Within PBE, ordered InP$_{0.2}$As$_{0.4}$Sb$_{0.4}$ [R3m] is found to have a cell volume per atom of 32 Å^3/atom.